{"compound": "RhVO₄ (rhodium vanadate)", "space_group": "Cmcm", "system": "(112)-oriented surface", "method": "r²SCAN", "surface energy [J/m^2]": 1.27}
{"compound": "perovskite cadmium hafnate", "system": "(100)-oriented surface", "method": "r²SCAN", "surface energy [J/m^2]": 1.35}
{"compound": "SnThLaCs₃S₆", "space_group": "P6₃22", "system": "(0001)-oriented surface", "method": "r2SCAN+rVV10", "remark": "may be polar", "surface energy [J/m^2]": 1.00}
{"compound": "Pt₂GdCa", "space_group": "P4/mmm", "system": "(103)-oriented surface", "method": "r²SCAN", "surface energy [J/m^2]": 1.11}
{"compound": "Mn₃Bi₃O₁₁", "space_group": "Pn-3", "system": "(100)-oriented surface", "method": "r²SCAN", "surface energy [J/m^2]": 0.85}
{"compound": "Sr15HgSn8O32", "space_group": "Pm", "system": "(100) surface", "method": "r²SCAN", "surface energy [J/m^2]": 1.03}
{"compound": "Pb2HfS4", "space_group": "Pbam", "system": "(110) surface", "method": "r2SCAN+rVV10", "remark": "perhaps lowered by a distortion", "surface energy [J/m^2]": 0.34}
{"compound": "Pd₅Sr", "space_group": "P6/mmm", "system": "(30-31)-oriented surface", "method": "r²SCAN", "surface energy [J/m^2]": 1.37}